C11b Cr2Al, Sc_Al defect, substituted fraction x = 1/9 | HSE06 | density of states within about 0.4 eV of the Fermi energy 0.474 states/eV per atom
CrPtNi3 (C2/m), (100) surface, 19.0 Å film | HISS | computed electronic band gap 0.00 eV
CaMg2Al2N4 (Cm), neutral Ca-on-Mg antisite (4-fold site), 27-atom cell, from the pure elements | r2SCAN | formation enthalpy 0.86 eV
As4 Ga4 In3 P3 (Cm) | r2SCAN | cell parameter a 7.056 Å | lattice constant b 4.073 Å | c 23.53 Å
CuC4N2H4Cl2, Cd_Cu defect in a sheet, substituted fraction x = 1/4 | LDA (remark: doubtful: the run may have ended in a false, metastable or unconverged electronic or spin state) | E_vac − EF 5.26 eV
intermetallic RuRhNiAl3 (P4mm), Pb_Al defect (next to 6 Al, 4 Ni and 4 Ru), 16.7% Pb substitution | r2SCAN | density of states within about 0.4 eV of the Fermi energy 0.341 states/eV per atom
B2 Ba2 Ca1 S6 (1 0 0) (C2/m), slab thickness = 9.9 Å | r2SCAN | computed electronic band gap 2.55 eV
F6 Li1 Sb1 (10-10) (R-3), slab thickness = 4.5 Å | HSE06 | EA 5.88 eV